DFT results

- CuEu2P2Pd (P-6m2, hexagonal): HISS calculated band gap 0.0 eV
- scandium aluminate (ScAlO3) (P2_1/m, monoclinic), +3% biaxial strain in the (100) plane: SCAN0 calculated band gap 7.5 eV
- Cl4GeSi (Pmn2_1, orthorhombic), +3% biaxial strain in the (100) plane, other dimensions held: mTASK calculated band gap 3.2 eV
- Cu3In4 (Cmmm, orthorhombic), on the lattice of Rh3In4: TPSS calculated band gap 0.0 eV
- AlRe2 (I4/mmm, tetragonal): MS0 calculated band gap 0.0 eV
- As2La2O2PdZn (P-4m2, tetragonal), +0.8% uniaxial strain along [100]: rev-vdW-DF2 calculated band gap 0.0 eV
- Ni7Rh (Fm-3m, cubic): DFT-HSE06 calculated band gap 0.0 eV
- cubic perovskite barium plumbate: LDA (VWN) calculated band gap 0.0 eV
- CdCu2S2Se2V (Fmm2, orthorhombic), on the lattice of Cu2CdSnS2Se2: DFT-HSE06 (remark: doubtful) calculated band gap 0.5 eV
- Cu7Al (Fm-3m): PBEsol+SOC calculated band gap 0.0 eV
- C4NbTaW2 (Pmmm, orthorhombic), on the lattice of Ti2TaNbC4: r2SCAN+SOC calculated band gap 0.0 eV
- VWIrAu (Pmmm): HSE12 calculated band gap 0.0 eV